Calculated properties

Formula & Case & Theory & Remark & Y 3d BE shift referenced to the same crystallographic site in the pristine host [eV] & Y 3d core-level binding energy shift relative to the average over Y sites in the perfect crystal [eV] \\
\hline
bixbyite yttrium(III) oxide & vacant O site adjacent to a Ge substitutional on Y, charge +3, on the Y site with 6 O at 2.25 to 2.33 Å, atom: Y with 5 O at 2.12 to 2.43 Å, 2.5 Å from the defect & PBEsol ΔSCF on r²SCAN geometries & such values missed their lab check, which had only other elements & 1.10 & 1.18 \\